Simulation summary

the transition state of the gas-phase abstraction B(CH3)3 + Br → B(CH2)(CH3)2 + HBr, doublet path / ωB97X-D3(BJ) / r(C–H) for the bond being broken: 1.63 angstrom / MBO of the breaking C–H bond: 0.24 / length of the forming Br–H bond: 1.51 angstrom / Br–H Mayer bond order (forming bond): 0.76
gas-phase reaction of copper acetylacetonate, Cu(acac)2, with NH2 to form Cu(CH3C(O)CHC(CH2)O)(acac) and NH3, acac: acetylacetonate / ωB97X-D3(BJ) / bond length r(C–H) (reactant 1, reacting bond): 1.10 angstrom / C–H Mayer bond order in the first reactant (reacting bond): 0.95 / Cu Hirshfeld charge (first reactant): 0.65 e / q(C) at the reaction center of reactant 1 (Hirshfeld): -0.11 e
gas-phase oxidative addition Ru(Me-amd)2(CO) + CH4 → RuH(Me-amd)2(CH3)(CO), Me-amd: N,N'-dimethylacetamidinate / ωB97X-D3(BJ) (remark: a species has a lower, rearranged form; the path may end in a higher isomer of the product) / product C-H distance for the bond that was broken: 3.30 angstrom / BO_Mayer(C–H) of the broken bond in the product: 0.00 / length of the newly formed Ru–C bond in the product: 2.12 angstrom / MBO of the newly formed Ru–C bond in the product: 1.00 / length of the newly formed Ru–H bond in the product: 1.55 angstrom / MBO of the newly formed Ru–H bond in the product: 0.82
the transition state of the gas-phase abstraction B(CH3)3 + O → B(CH2)(CH3)2 + OH, triplet path / ωB97X-D3(BJ) / r(C–H) for the bond being broken: 1.26 angstrom / MBO of the breaking C–H bond: 0.60 / length of the forming O–H bond: 1.28 angstrom / O–H Mayer bond order (forming bond): 0.41
transition state of the gas-phase abstraction Ir(Me-amd)(CO)2 + CH3 → Ir(CH3NC(CH3)NCH2)(CO)2 + CH4, doublet path; Me-amd: N,N'-dimethylacetamidinate / ωB97X-D3(BJ) / r(C–H) for the bond being broken: 1.27 angstrom / MBO of the breaking C–H bond: 0.61 / length of the forming C–H bond: 1.46 angstrom / C–H Mayer bond order (forming bond): 0.43
abstraction reaction In(CH3)3 + CF3 → In(CH2)(CH3)2 + CHF3 in the gas phase / ωB97X-D3(BJ) / bond length r(C–H) (reactant 1, reacting bond): 1.10 angstrom / C–H Mayer bond order in the first reactant (reacting bond): 0.95 / In Hirshfeld charge (first reactant): 0.60 e / q(C) at the reaction center of reactant 1 (Hirshfeld): -0.31 e
reactant complex of the gas-phase abstraction Rh(EtCp)(CO)2 + Br → Rh(cyclo[C(CHCH3)CHCHCHCH])(CO)2 + HBr, multiplicity = 2 / ωB97X-D3(BJ) / length of the C–H bond that is cleaved in the reaction: 1.10 angstrom / C–H Mayer BO (bond cleaved in the reaction): 0.93 / Br-H internuclear distance for the bond formed in going from reactants to products: 3.56 angstrom / Mayer bond order of the new Br–H bond made by the reaction: 0.00
the transition state of the gas-phase abstraction AlH(CH3)2 + Br → AlH(CH2)(CH3) + HBr, doublet path / ωB97X-D3(BJ) / r(C–H) for the bond being broken: 2.14 angstrom / MBO of the breaking C–H bond: 0.09 / length of the forming Br–H bond: 1.45 angstrom / Br–H Mayer bond order (forming bond): 0.88